DFT results

Within HSE06+D3(BJ), Zr2SnPtS8 [P3m1] is found to have a calculated minimum direct band gap of 2.037 eV. ZrTiGe [P4/nmm, No. 129] was studied in r²SCAN, where its e-ph resistivity at room temperature (I ∥ ab) equals 26.73 μΩ·cm, its e-ph resistivity at room temperature (I ∥ c) equals 126.4 μΩ·cm, its electron-phonon coupling constant λ equals 0.412 and its 300 K electron mean free path equals 3.721 nm. Within HSE, Hf2SnN MAX phase [P63/mmc] is found to have a ΔHf of -1.04 eV atom⁻¹. Cd2Ge2AsP3 [C2, No. 5] was studied in WC, where its calculated band gap equals 0.48 eV. Within HISS+SOC, In4NSbPAs [Cm, No. 8] ([010] axis strained uniaxially by -0.75%) is found to have a cell volume per atom of 24.6 Å^3/atom. Within HSE, PtGeSi [P4/nmm] is found to have a calculated band gap of 0.00 eV. Mg2SiGeSe6 [R3] was studied in HSE12s, where its electron effective mass equals 0.36 m0. Within r²SCAN, MgHgO2 [P63/mmc, No. 194] is found to have a lattice thermal conductivity (κxx + κyy + κzz)/3 at room temperature of 21.85 W m-1 K-1, a lattice thermal conductivity perpendicular to the c axis at room temperature of 19.10 W m-1 K-1, a κph ∥ c at room temperature of 27.34 W m-1 K-1 and a lattice thermal conductivity (κxx + κyy + κzz)/3 at room temperature with one isotope per element of 22.38 W m-1 K-1. ZrVCSi [P-3m1, No. 164] was studied in PET-OMAD-S (machine-learned potential), where its softest optical mode frequency at q = 0 (negative if unstable) equals 108.4 cm^-1. CoAs2O6 [P-31m, No. 162] was studied in TPSSh (remark: not the ground state), where its total magnetic moment per atom equals 0.33 μ_B/atom. Cu2ZnGeSe3Te [Cm] (on the lattice of Cu2CdGeSe3Te) was studied in GGA-PBEsol, where its calculated band gap equals 0.00 eV. BaSrMg4In2Ga2 [Amm2, No. 38] was studied in PET-MAD-S 1.6 (machine-learned potential), where its bulk modulus K equals 36 GPa. KBiZr2O6 [P4mm] was studied in HSE, where its softest optical mode frequency at q = 0 (negative if unstable) equals -25.80 cm^-1. MoRu2Al [P4/mmm, No. 123] was studied in vdW-DF-C09 (remark: doubtful: it includes the strain energy of another functional's geometry), where its ΔHf equals -0.33 eV atom⁻¹. Within MS2, MnNiPdS6 [P312, No. 149] (remark: not the ground state) is found to have a largest atomic spin magnetic moment of 2.814 μ_B. Within r2SCAN+D3(BJ), CsKHfF6 [P312] is found to have a calculated band gap of 7.63 eV. MgHg6Se5Te2 [R3m] was studied in SevenNet-l3i5 (machine-learned potential), where its cell volume per atom equals 32.2 Å^3/atom. Sc2AsS [P63/mmc, No. 194] was studied in SCAN (remark: doubtful: it includes the strain energy of another functional's geometry), where its ΔHf equals -1.83 eV atom⁻¹. Measurements on Si0.5Ge0.5 (alloy, amorphous) find an optical gap of 1.43 eV (film, hydrogenated a-Si,Ge:H, about 50 at.% Ge, magnetron sputtered, Tauc plot). SiGe [Imm2] (at 2 GPa) was studied in HSE, where its calculated band gap equals 0.56 eV. TeSe2 [R-3m, No. 166] ([1-100] axis strained uniaxially by +1.5%) was studied in optPBE-vdW, where its calculated band gap equals 0.00 eV. Within GGA-PBEsol, Hf2RuCu [Fm-3m, No. 225] is found to have a cell volume per atom of 16.6 Å^3/atom. Sn2Si3C4Ge [R3m, No. 160] (at p = 3 GPa) was studied in GGA-PBEsol, where its cell volume per atom equals 14.1 Å^3/atom. MgZn2Te3 [Imm2, No. 44] was studied in r2SCAN+D3(BJ)-ATM, where its cell volume per atom equals 29.8 Å^3/atom. CsKAu2Se2 [Amm2, No. 38] was studied in evGW0@r2SCAN, where its calculated band gap equals 3.25 eV.